Simulation summary

| Crystal | Space group | Method | Remark | Result |
|---|---|---|---|---|
| SrMoSbO6 | P-31c | r2SCAN+U | - | closest Mo–O contact distance 1.98 Å; closest Sb–O contact distance 1.99 Å; closest Sr–O contact distance 2.58 Å |
| Eu2IrGa3 | P63/mmc | r2SCAN meta-GGA | - | ε″ (interband, 3 eV) 13; ε″ (interband, 5 eV) 7.9 |
| Nb-V-Pd compound NbVPd4 | C2/m | r2SCAN meta-GGA | - | ρ × λ (worst axis) 27.4 ×10⁻¹⁶ Ω m² |
| C2H6N2O | P212121 | r2SCAN+rVV10 | - | electron effective mass along the a axis 0.84 m_0; electron effective mass along c 1.1 m_0; electron mass parallel to the b-axis 2.3 m_0 |
| CuIn2S4 | Imma | r2SCAN meta-GGA | - | mean Bader atomic volume of copper 11.6 Å^3; mean Bader atomic volume of indium 17.2 Å^3; mean Bader atomic volume of sulfur 26.0 Å^3 |
| yttrium palladium gold boride (YPd3AuB) | P6/mmm | r2SCAN meta-GGA | - | atomic volume 16.3 Å³ per atom |
| ordered Mg2Ga0.5Al0.5 | Amm2 | r2SCAN meta-GGA | - | mean atoms-in-molecules (AIM) charge on Mg 1.24 e; mean atoms-in-molecules (AIM) charge on Ga -2.42 e; mean atoms-in-molecules (AIM) charge on Al -2.54 e |
| Ti4CN | P2/m | r2SCAN meta-GGA | - | dip position in the reflection spectrum 400 nm; reflectivity at the dip 40 % |
| KCO2N6 | P-1 | r2SCAN shifted to the HSE06 gap | - | direct absorption onset at α = 1 μm⁻¹ 4.25 eV; computed absorption threshold measured from the band-gap energy 0.01 eV; direct absorption onset at α = 10 μm⁻¹ 5.15 eV; direct optical absorption coefficient α at λ = 589 nm 0.00 per μm; ideal solar cell efficiency for a 0.5 μm thick absorber with direct absorption only 0.0 % |
| Pd-Pt-Cu compound PdPt9Cu2 | P4/mmm | r2SCAN meta-GGA | - | ε″ (interband, 3 eV) 10; ε″ (interband, 5 eV) 4.4 |
| iron trigallide | P42/mnm | r2SCAN meta-GGA | - | first-order pressure coefficient of the electronic gap -14.0 meV/GPa; computed band gap volume deformation potential 1.64 eV; computed direct-gap volume deformation potential a_V 0.58 eV; bulk modulus 117 GPa |
| Ca-Au-Zn compound Ca3Au2Zn | P4/mmm | r2SCAN meta-GGA | - | ε″ (interband, 3 eV) 6.6; ε″ (interband, 5 eV) 5.0 |
| Hf2TaRh5 | Pbam | r2SCAN meta-GGA | - | absolute value of eQV_zz/h at the tantalum nucleus 1141 MHz; maximum tantalum nuclear quadrupole resonance (NQR) frequency 240 MHz |
| SrCu2BS4 | I-42m | r2SCAN meta-GGA | - | magnetic moment per atom 0.05 Bohr magnetons per atom |
| yttrium bismuth tungsten oxide (Y2BiWO8) | Cmmm | r2SCAN meta-GGA | - | zz component of the W electric-field-gradient tensor in its principal axis system 19.9 ×10²¹ V/m²; EFG asymmetry (W) 0.42 |
| rubidium uranium bromide (RbUBr5) | C2/c | r2SCAN+U | - | n-type DOS effective mass 15 m_0; effective density of states in the conduction band at 300 K 1.4e+21 cm⁻³; energy offset of the next same-spin conduction band 0.21 eV; effective mass (holes) 20 m_0; valence-band density-of-states effective mass 9.0 m_0; valence-band effective DOS at 300 K 6.8e+20 cm⁻³ |
| Ni-Rh-Pt-Al compound NiRh2PtAl4 | R-3m | r2SCAN meta-GGA | - | 3p-projected electron count per Al site in the occupied bands 2.2; occupied Al 3p band centre relative to E_F -4.84 eV |
| Ba-Pt-In-Ga compound Ba2Pt3InGa4 | P-4m2 | r2SCAN meta-GGA | - | DOS at the Fermi level 0.58 per eV per atom |
| titanium molybdenum sulfide (TiMoS3) | P21/m | HSE06 hybrid DFT | - | computed energy band gap 0.00 eV |
| magnesium titanium tantalum nitride (Mg2TiTa2N6) | C2/m | r2SCAN meta-GGA | - | C11 506 GPa; C12 99.2 GPa; C13 64.7 GPa; C22 459 GPa; C23 55.8 GPa; C33 302 GPa |
| rhodium iridium sulfide (Rh2Ir3S8) | C2/m | r2SCAN meta-GGA | - | L* 71; CIE a* 1; b* (CIELAB color) -1; chroma (C*_ab) 2 |
| Sc-Ag-Al compound Sc3Ag2Al | Cmmm | r2SCAN meta-GGA | - | closest Sc–Ag contact distance 2.87 Å; closest Sc–Al contact distance 2.95 Å |
| SrPdO2 | Cmcm | r2SCAN meta-GGA | elastically unstable | C44 22.5 GPa; C55 -45.0 GPa; C66 46.5 GPa |
| Ni-Pd-Pt compound NiPd2Pt | P4/mmm | r2SCAN meta-GGA | - | C_abs/V of a small sphere in water (400–700 nm) 15 μm²/μm³; C_abs/V of a small sphere in water (700–1350 nm) 2.6 μm²/μm³ |